Simulation summary

tetragonal BaTiO3 in P4mm, #99 (tetragonal perovskite cell, (010) plane sheared in [101], only that shear stress nonzero) was studied in r2SCAN (remark: in r2SCAN the structure is unstable, or nearly so, even before it's strained; the structure may change to another form before the highest stress), where its separation of the titanium–oxygen neighbours most extended by the load when sheared to 1.92% strain equals 2.197 Å, its separation of the titanium–oxygen neighbours most extended by the load when sheared to 2.4% strain equals 2.205 Å, its separation of the titanium–oxygen neighbours most extended by the load when sheared to 3.5% strain equals 2.231 Å, its separation of the titanium–oxygen neighbours most extended by the load when sheared to 7% strain equals 2.327 Å, its separation of the titanium–oxygen neighbours most extended by the load when sheared to 10.5% strain equals 2.462 Å and its separation of the titanium–oxygen neighbours most extended by the load when sheared to 14% strain equals 2.654 Å.